First-principles data

Within ωB97M(2) with measured sublimation enthalpies, the reaction 1/2 [RhCl(PF3)2]2(g) → Rh(s) + 2 PF3(g) + Cl(g) (remark: the same calculation in ωB97M-V missed its lab check) is found to have an enthalpy of reaction at 298 K of 3.33 eV.
the reaction Mo((CH3)3CN)2(N(CH3)2)2(g) + NH3(g) → Mo(s) + 5 HCN(g) + 7 CH4(g) was studied in ωB97M-V with measured sublimation enthalpies (remark: this method missed its lab check), where its enthalpy of reaction at 298 K equals 2.50 eV.
Within CCSD(T) with measured sublimation enthalpies, the reaction Ru(cod)(CO)3(g) + 2 chd(g) → Ru(s) + 10/3 C6H6(g) + 3 CO(g) + 4 H2(g) (chd: 1,3-cyclohexadiene, cod: 1,5-cyclooctadiene) is found to have an enthalpy of reaction at 298 K of 1.24 eV.
the reaction Ir(C2H4)2Cp(g) + 125/12 O2(g) → Ir(s) + 9 CO2(g) + 11/3 H2(g) + 17/6 H2O(g) was studied in ωB97M(2) with measured sublimation enthalpies (remark: the same calculation in ωB97M-V missed its lab check), where its enthalpy of reaction at 298 K equals -44.64 eV.